fluorinated ZnO(10-10) surface of wurtzite, 11.9 F per nm², surface Zn atom (bonded to 2 O and F, and to Cl of the adsorbate; 1.2 Å below the adsorbate-free surface's top heavy atom) beside reacted SiH2Cl2 (split into ClFH2Si (with F from the slab, with no bond to the surface) and Cl (on Zn)), coverage 0.75 per nm²; HSE06 ΔSCF on r2SCAN+rVV10 geometries (remark: its lab check passed, but had no case like this; the surface is metastable, as it has a lower form; other products may be lower); Zn 2p3/2 relative binding energy (substrate line set to zero): 0.32 eV